DFT results

amorphous SiO2 with 4.1 OH/nm², band of the symmetric Si-O stretch of O bonded to Mo and Si (mixed with the Si-O stretch of O bonded to Mo and Si; Mo-O stretch of O bonded to Mo and Si; one mode per cell) at the reacting site after the step O-H* + (O)2MoCl3* → (O)3MoCl2* + HCl (earlier: MoCl5 binds at O-H and loses Cl as HCl, then the grafted group loses Cl as HCl to another O-H), cell covering 1.5 square nanometres
functional: r2SCAN+rVV10
remark: such values missed their lab check in r2SCAN+rVV10; one small patch, and a learned potential made the glass; the product may have lower forms
harmonic vibrational frequency: 972 cm^-1

ferroelectric orthorhombic HfO2, nearest-neighbor C_{O}–Zr_{Hf} pair, charge +1, at a 4-fold site of O, C1 symmetry, local vibrational mode: the only one, mainly a stretch of O-C
functional: RPBE at r2SCAN's lattice
remark: its lab check passed, but had no case like this
harmonic frequency: 916 cm^-1

hydroxylated (0001) surface of α-Al2O3 at a bridging OH coverage of 15.3 nm⁻², band of the twist of CH2 bonded to C and Si (mixed with the rock of CH3 bonded to C; one mode per cell) at the reacting site after the step O-H* + Si(nPr)Cl3 → O-Si(nPr)Cl2* + HCl, cell covering 1.4 square nanometres
functional: r2SCAN+rVV10
remark: such values missed their lab check in r2SCAN+rVV10; the product may have lower forms
harmonic vibrational frequency: 1026 cm^-1
harmonic frequency ω of the deuterated analog (D for H): 754 cm^-1

Si(100)-(2×1), with one H on each dimer atom, band of the C-H stretch of CH bonded to two C and Si (one mode per cell) at the reacting site after the step Si-H* + CoCp2 → Si-C5H5* + CoH(C5H5), 1.2 nm² cell
functional: r2SCAN+rVV10
remark: the product may have lower forms
harmonic vibrational frequency: 3042 cm^-1
Morse-corrected vibrational frequency: 2912 cm^-1
harmonic frequency ω of the deuterated analog (D for H): 2238 cm^-1

GaAs, nearest-neighbor Be_{Ga}–V_{Ga} pair, charge -1, Cs symmetry, local vibrational mode: the highest of 3
functional: RPBE at r2SCAN's lattice
remark: the ground state's spin is unsure
harmonic mode frequency ω (64-site supercell, Brillouin zone sampled at one point): 475 cm^-1

rutile SnO2 (P42/mnm), Ga on Sn's site next to N on O's site, charge +4, C1 symmetry, local vibrational mode: the 3rd highest of 4 found about its light atoms
functional: PBEsol at r2SCAN's lattice
remark: its lab check passed, but had no case like this; may lie within the host's longitudinal optical band
harmonic frequency: 795 cm^-1

clean Co(0001), band of the Mo-Cl stretch of Cl bonded to Mo (one mode per cell) at the reacting site after the step MoO2Cl2 → MoO2Cl* + Cl*, cell covering 0.8 square nanometres
functional: rev-vdW-DF2
remark: such values missed their lab check in r2SCAN+rVV10; the product may have lower forms
harmonic vibrational frequency: 397 cm^-1

Ru(0001), with a quarter layer of O in hcp hollows (2×2), band of the bend of CH bonded to two C and Pt (mixed with the C-C stretch of CH bonded to two C and Pt; the 3rd highest in wavenumber of 5 such; 3 modes per cell) at the reacting site after the step Pt(MeCp)Me3 → C9H15Pt* + H* (Pt(MeCp)Me3 dissociates at a C-H bond of the ring's methyl), 1.0 nm² cell
functional: rev-vdW-DF2
remark: such values missed their lab check in r2SCAN+rVV10; the product may have lower forms
intensity-weighted centroid of the harmonic frequencies: 1030 cm^-1

iridium(111) carrying a quarter monolayer of oxygen in fcc hollows, (2×2), band of the bend of CH bonded to two C and Ru (the 2nd highest in wavenumber of 6 such; one mode per cell) at the reacting site after the step RuCp2 → Ru(C5H5)* + C5H5*, cell covering 1.0 square nanometres
functional: rev-vdW-DF2
remark: such values missed their lab check in r2SCAN+rVV10; the product may have lower forms
harmonic vibrational frequency: 1234 cm^-1

3C-SiC (F-43m, No. 216), nearest-neighbor P_{Si}–V_{Si} pair, 3C polytype, charge -1, Cs symmetry, local vibrational mode: the 2nd highest of 3, mostly of atoms other than the defect's P, in a phonon gap
functional: HSE06 at r2SCAN's lattice
remark: its lab check passed, but had no case like this
harmonic frequency: 728 cm^-1

GaN, nearest-neighbor Mg_{Ga}–Si_{Ga} pair, charge 0, C1 symmetry, local vibrational mode: the 2nd highest of 9, mainly a stretch of N-Si
functional: PBEsol at r2SCAN's lattice
remark: may lie within the host's longitudinal optical band
harmonic frequency: 753 cm^-1

beta-Ga2O3 (C2/m), Mg on Ga's site next to N on O's site, charge +3, at a 6-fold site of Ga and a 3-fold site of O, C1 symmetry, local vibrational mode: the highest of 2
functional: r2SCAN
remark: its lab check passed, but had no case like this
harmonic frequency: 1106 cm^-1
ν̃_harm (¹⁴N → ¹⁵N at the defect's N): 1085 cm^-1

clean (-111) facet of m-ZrO2, band of the rock of CH3 bonded to N (mixed with the antisymmetric N-C stretch of CH3 bonded to N; the 2nd highest in wavenumber of 3 such; 3 modes per cell) at the reacting site after the step SiMe3(NMe2) → SiMe3* + NMe2*, cell covering 1.3 square nanometres
functional: r2SCAN+rVV10
remark: such values missed their lab check in r2SCAN+rVV10; the product may have lower forms
intensity-weighted centroid of the harmonic frequencies: 1124 cm^-1
harmonic frequency ω of the deuterated analog (D for H): 971 cm^-1

Ge(100)-(2×1):H with one H bonded to each Ge of every dimer, gain peak (mostly the symmetric C-H stretch of CH3 bonded to N) in the infrared difference spectrum (after less before, reacting groups only, field normal to the surface, 20 cm-1 line width) of the step Ge-H* + Hf(NEtMe)4 → Ge-Hf(NEtMe)3* + HNEtMe, cell covering 1.3 square nanometres
functional: r2SCAN+rVV10
remark: the product may have lower forms
harmonic vibrational frequency: 2904 cm^-1

zinc-blende ZnSe (F-43m), Li on Zn's site next to Li on Zn's site, charge 0, Cs symmetry, local vibrational mode: the 4th highest of 4, mainly a stretch of Se-Li
functional: r2SCAN
harmonic frequency: 405 cm^-1
harmonic wavenumber with ⁶Li in place of ⁷Li at both of the defect's Li: 435 cm^-1

InP, nearest-neighbor Be_{In}–V_{P} pair, charge +2, C3v symmetry, further mode above the host's phonon bands: the highest of 2 calculated, largest on a P with 4 In as neighbours
functional: r2SCAN
remark: the defect has a further local mode, which wasn't calculated; further local modes may be missing
harmonic frequency: 356 cm^-1